We ran r2SCAN+rVV10 on Cr₂GaMnTe₆ [R3] and found that its volume dependence of the magnetic moment, ∂ln m/∂ln V is 0.67 and its K is 58.8 GPa.
We ran r2SCAN+rVV10 on Ba₂STe [R3m] and found that its density of states effective mass for electrons is 1.3 m_e, its Nc at 300 K is 3.6e+19 cm^-3, its energy separation to the next conduction band is 1.67 eV, its hole mass is 1.8 m_e, its density of states effective mass of holes is 3.3 m_e and its 300 K effective density of valence-band states NV is 1.5e+20 cm^-3.
We ran r2SCAN+rVV10 on TlPb2NpBr8 [P2/m] and found that its hole eff. mass (12° from [101]) is 5.5 m_e and its hole eff. mass (13° from [101̄]) is 21 m_e.
When HgO₃Te [P1̄] is calculated with r²SCAN, the occupation n_2p per O atom is 5.0 and the oxygen 2p band centre (filled states only, valence band top at zero) is -2.57 eV.
We ran r²SCAN on Al₄Ni₅Zn [P4/mmm] and found that its interband ε2 at 3 eV is 11 and its interband ε2 at 5 eV is 8.9.
When C₆H₂N₁₀O₁₀ [P2₁/c] is calculated with HSE06, the theoretical minimum direct band gap is 3.80 eV and the theoretical band gap in the presence of spin-orbit coupling is 3.80 eV.
When AsGaNi₆ [P4/mmm] is calculated with r²SCAN (remark: metallic, and in good metals electrons carry most of the heat), the bulk modulus divided by modulus of rigidity is 2.34, the P-wave velocity VP is 5.92 km/s, the speed of sound (transverse waves) is 3.09 km/s, the Debye velocity is 3.46 km/s, the Debye temperature is 462 K and the minimum lattice thermal conductivity is 1.4 W m-1 K-1.
We ran r²SCAN on Pt₄SrTl [F4̄3m] and found that its interband ε2 at 0.5 eV is 44, its interband ε2 at 0.75 eV is 58, its interband ε2 at 1 eV is 25, its interband ε2 at 1.25 eV is 16, its interband ε2 at 1.5 eV is 21 and its interband ε2 at 2 eV is 33.
We ran HSE06 on NiPtTe₄ [P2/m] and found that its theoretical band gap in the presence of spin-orbit coupling is 0.00 eV.
We ran r2SCAN+rVV10 on BaS₃Zr [C2/m] and found that its mean atomic volume is 25.6 Å³/atom.
When Ag₃La₄Sc [Pmmm] is calculated with r²SCAN, the K is 47.8 GPa.
When Zr5TaRu6 [Immm] is calculated with r²SCAN, the elastic constant C11 is 311 GPa, the elastic constant C12 is 129 GPa, the elastic constant C13 is 169 GPa, the elastic constant C22 is 355 GPa, the elastic constant C23 is 127 GPa and the elastic constant C33 is 312 GPa.
We ran r2SCAN+rVV10 on O₉Te₄ [R3̄] and found that its compression modulus is 53 GPa.
We ran r2SCAN+U+rVV10 on Rb2NiHCl6 [C2/m] and found that its density of states effective mass for electrons is 11 m_e, its Nc at 300 K is 8.9e+20 cm^-3, its splitting between the lowest CB and the next like-spin CB is 1.09 eV, its hole mass is 3.6 m_e, its density of states effective mass of holes is 11 m_e and its 300 K effective density of valence-band states NV is 8.8e+20 cm^-3.
We ran r²SCAN on PdCu5Au6 [Cmmm] and found that its volume-normalised absorption cross-section of a small spherical particle in water over 400–700 nm is 26 μm²/μm³ and its volume-normalised absorption cross-section of a small spherical particle in water over 700–1350 nm is 3.3 μm²/μm³.
We ran r2SCAN+U on CrNb₂O₉Sr₃ [P3̄m1] (remark: metallic, and in good metals electrons carry most of the heat) and found that its bulk modulus divided by modulus of rigidity is 1.78, its P-wave velocity VP is 7.47 km/s, its speed of sound (transverse waves) is 4.24 km/s, its Debye velocity is 4.71 km/s, its Debye temperature is 603 K and its minimum lattice thermal conductivity is 1.6 W m-1 K-1.
When BaF₆KLa [P6̄] is calculated with r2SCAN shifted to the HSE06 gap, the long-wavelength refractive index is 1.53, the high-frequency dielectric constant is 2.33, the real refractive index (589 nm) is 1.53, the long-wavelength Δn is 0.007, the Δn(589 nm) is 0.007 and the Abbe no. is 97.
We ran r2SCAN+rVV10 on As₃GaK₆ [P2₁/m] and found that its electric field gradient (EFG) Vzz at gallium nuclei is 14.0 ×10²¹ V/m², its asymmetry parameter of the electric field gradient at Ga is 0.20, its Ga NQCC (absolute value) is 57.9 MHz and its frequency of the uppermost Ga NQR line is 29.1 MHz.
When CoNi₅ [Amm2] is calculated with r²SCAN, the N_3d(EF) of Co in states/(eV·Co atom) is 0.87 and the N_3d(EF) of Ni in states/(eV·Ni atom) is 1.26.
We ran r²SCAN on Ag₂O₅SiTi [P4/nmm] and found that its energy above the hull (EAH) is 37 meV per atom, its cohesive energy of the solid is 5.39 eV/atom and its mass density is 5.39 g/cm³.
When In2GeS4 [C2/m] is calculated with r²SCAN, the average QTAIM charge of In is 1.42 e, the average QTAIM charge of Ge is 0.96 e and the average QTAIM charge of S is -0.95 e.
We ran r2SCAN+rVV10 on AgNa₃Se₆U₂ [C2/m] and found that its average atomic basin volume of sodium from Bader analysis is 9.5 Å³, its average atomic basin volume of silver from Bader analysis is 20.8 Å³, its average atomic basin volume of uranium from Bader analysis is 20.6 Å³ and its average atomic basin volume of selenium from Bader analysis is 35.2 Å³.
When Au₆PdTi [C2/m] is calculated with r²SCAN (remark: metallic, and in good metals electrons carry most of the heat), the bulk modulus divided by modulus of rigidity is 4.57, the P-wave velocity VP is 3.54 km/s, the speed of sound (transverse waves) is 1.46 km/s, the Debye velocity is 1.65 km/s, the Debye temperature is 191 K and the minimum lattice thermal conductivity is 0.55 W m-1 K-1.
When GePtSr [P2₁3] is calculated with r²SCAN, the volume-normalised absorption cross-section of a small spherical particle in water over 400–700 nm is 18 μm²/μm³ and the volume-normalised absorption cross-section of a small spherical particle in water over 700–1350 nm is 6.2 μm²/μm³.